compound	case	method	remark	principal component of A(¹⁷⁷Hf) with the smallest absolute value [MHz]	¹⁷⁷Hf A-tensor eigenvalue of intermediate magnitude [MHz]	¹⁷⁷Hf A-tensor eigenvalue of largest magnitude [MHz]
ferroelectric orthorhombic HfO2	C–N complex (C_O–N_O), charge 0, spin 1/2, on the O site with 4 Hf at a mean 2.18 Å and the O site with 4 Hf at a mean 2.18 Å, about C1 symmetry, nucleus: Hf with 6 O at 2.02 to 2.25 Å and 1 N at 2.53 Å, 3.6 Å from the atom with the most spin	HSE06	the electron may be partly the host's own; the isotropic part lacks core polarization	27.5	27.9	35.9